First-principles data

Ca₆FNSn₂ (space group Fm-3m, cubic)
functional: derived from AMSET without the carriers' screening of phonons (r²SCAN's bands fitted to HSE06's, with spin-orbit coupling), and from the phonons' Boltzmann equation (r²SCAN)
peak p-type ZT at 600 K with the lattice thermal conductivity scaled from 300 K: 0.398

BBrMg₂N₂ (space group C2/c, monoclinic)
functional: derived from AMSET without the carriers' screening of phonons (r²SCAN's bands fitted to HSE06's, with spin-orbit coupling), and from the phonons' Boltzmann equation (r²SCAN)
peak p-type ZT at 600 K with the lattice thermal conductivity scaled from 300 K: 0.055